Computed values

When monoclinic PdRuCo8 in P2/c (2:2 superlattice) is calculated with GGA-PBEsol, the formation energy is 0.12 eV/atom.